Computed values

## Cr(110)/Ti-terminated Ti<sub>2</sub>AlN(0001) interface
r2SCAN+rVV10 results
work of separation: 4.69 J/m²
work of adhesion (capped at twice the metal surface energy): 4.69 J/m²
Young–Dupré contact angle: 60 deg
equilibrium interfacial distance d<sub>0</sub>: 2.37 Å

## Cr contact to BAs(110)
r2SCAN with HSE06 band edges results
remark: this method failed a lab check: a barrier's change between two contacts on one III–V crystal; this method failed a lab check: a barrier's change between two nitrides or other such compounds on Si or Ge
φ<sub>Bn</sub>: 1.27 eV
φ<sub>Bp</sub>: 0.49 eV

## Fm-3m ZrN(100)/I4<sub>1</sub>/amd Mg<sub>2</sub>NF(001) interface
r2SCAN+rVV10 results
remark: this method failed a lab check: work of separation
work of separation: 0.81 J/m²

## Fd-3m C(100) on P42/mnm MoO2(001)
r2SCAN+rVV10 results
remark: this method missed its lab check
film material's bulk static relative permittivity normal to the interface: 5.79
bulk ε<sub>∞</sub> of the film material along the surface normal: 5.79

## I-42m Cu<sub>2</sub>ZnSiTe<sub>4</sub>(001)/Pnma LaAsTe(101) interface
r2SCAN+rVV10 results
work of separation: 0.50 J/m²
closest atomic contact across the interface: 2.57 Å
interface dipole potential step ΔV: 0.51 eV

## P-6m2 WN(10-12) on P63/mmc MnAs(10-10)
r2SCAN+rVV10 results
work of separation: 3.12 J/m²
closest atomic contact across the interface: 2.50 Å
work function difference (WN minus MnAs): -0.48 eV

## I4/mcm BaTe<sub>2</sub>(101) grown on P6<sub>3</sub>/mmc MnTe(10-10)
r2SCAN+rVV10 with HSE06 band edges results
valence band discontinuity ΔE<sub>v</sub> (positive if higher in BaTe<sub>2</sub>): -0.14 eV
conduction band discontinuity ΔE<sub>c</sub> (positive if higher in BaTe<sub>2</sub>): -0.13 eV

## Pnma YF3(010) on Pnnm In4Te3(010)
r2SCAN+rVV10 results
work of separation: 0.21 J/m²
closest atomic contact across the interface: 2.60 Å
interface dipole potential step ΔV: -0.03 eV

## Fm-3m Mg<sub>2</sub>Ge(110)/Pnma YScO<sub>3</sub>(100) interface
r2SCAN+rVV10 results
work of separation: 1.23 J/m²
closest atomic contact across the interface: 1.99 Å
interface dipole potential step ΔV: 1.17 eV

## WTeS on HfSeS
r2SCAN+rVV10 with HSE06 band edges results
conduction band discontinuity ΔE<sub>c</sub> (positive if higher in WTeS): 0.341 eV

## P63/mmc MoSe2(0001) on R3m MoS2(0001)
r2SCAN+rVV10 with HSE06 band edges results
valence band discontinuity ΔE<sub>v</sub> (positive if higher in MoSe<sub>2</sub>): 0.42 eV
conduction band discontinuity ΔE<sub>c</sub> (positive if higher in MoSe<sub>2</sub>): 0.41 eV

## amorphous Y0.7Pr0.3O1.5 on monolayer MoS2
DFT-r2SCAN results
remark: a learned potential made the glass; this method failed its lab check
gate insulator density ρ<sub>ins</sub>: 5.398 g cm⁻³
electronic contribution to the insulator's dielectric constant: 3.926

## Ir(001)/SrO(110) interface
r2SCAN+rVV10 with HSE06 band edges results
φ<sub>Bn</sub>: 2.07 eV

## W(110) on Ni2Si(210) (Co2Si structure)
r2SCAN+rVV10 results
work of separation: 4.79 J/m²
work of adhesion (capped at twice the metal surface energy): 4.79 J/m²
Young–Dupré contact angle: 77 deg
equilibrium interfacial distance d<sub>0</sub>: 1.89 Å

## Cmc2<sub>1</sub> SrBi<sub>2</sub>Ta<sub>2</sub>O<sub>9</sub>(100)/Pm-3m Rb<sub>3</sub>AuO(100) interface
r2SCAN+rVV10 results
closest atomic contact across the interface: 2.18 Å

## R-3 Mo<sub>3</sub>Te<sub>4</sub>(10-11)/Pmc2<sub>1</sub> AlGaN<sub>2</sub>(010) [wurtzite (10-10)] contact
r2SCAN+rVV10 with HSE06 band edges results
remark: this method failed a lab check: a barrier's change between two metals on one substrate
φ<sub>Bn</sub>: 2.63 eV
φ<sub>Bp</sub>: 1.76 eV

## Hf(0001) on Al2O3(100) (β-gallia structure)
r2SCAN+rVV10 results
equilibrium interfacial distance d<sub>0</sub>: 2.29 Å

## B_Si at the SiO<sub>2</sub>/Si(001) interface, interface model with a dimer, at a coverage of 1.69 × 10¹⁴ atoms cm⁻²
DFT-HSE06 results
remark: includes band bending; an idealized interface; this method failed its lab check
upward shift of the SiO<sub>2</sub> band edges relative to silicon caused by the dopant: 0.63 eV

## AlSb<sub>0.125</sub>As<sub>0.875</sub>/GaSb<sub>0.125</sub>P<sub>0.875</sub> interface, coherently strained to (001)-oriented GaAs
HSE06 + SOC results
conduction band discontinuity ΔE<sub>c</sub> (positive if higher in GaSb0.125P0.875): 0.093 eV
valence band discontinuity ΔE<sub>v</sub> (positive if higher in AlSb0.125As0.875): -0.215 eV
calculated band gap of AlSb0.125As0.875: 1.624 eV
calculated band gap of GaSb0.125P0.875: 1.502 eV

## Pnnm NiSb<sub>2</sub>(110)/Fd-3m ZnAl<sub>2</sub>O<sub>4</sub>(110) interface
r2SCAN+rVV10 results
closest atomic contact across the interface: 2.07 Å
interface dipole potential step ΔV: -0.28 eV

## PdSi on CdS(10-10)
r2SCAN with HSE06 band edges results
remark: this method failed a lab check: a barrier's change between two contacts on one III–V crystal; this method failed a lab check: a barrier's change between two nitrides or other such compounds on Si or Ge
φ<sub>Bn</sub>: 0.42 eV
φ<sub>Bp</sub>: 1.75 eV

## Pnma YScO<sub>3</sub>(100)/Pnnm RuSb<sub>2</sub>(110) interface
r2SCAN+rVV10 results
work of separation: 0.69 J/m²
closest atomic contact across the interface: 2.07 Å
interface dipole potential step ΔV: -0.69 eV

## a-TaO<sub>1.82</sub>N<sub>0.45</sub> on Si
DFT-r2SCAN results
remark: a learned potential made the glass; this method failed its lab check
gate insulator density ρ<sub>ins</sub>: 7.367 g cm⁻³
electronic contribution to the insulator's dielectric constant: 4.704

## P6<sub>3</sub>/mmc Ti<sub>2</sub>AlC(0001)/I-42d MgSiAs<sub>2</sub>(110) contact
r2SCAN+rVV10 with HSE06 band edges results
remark: this method failed a lab check: a barrier's change between two metals on one substrate
φ<sub>Bn</sub>: 0.45 eV
φ<sub>Bp</sub>: 1.30 eV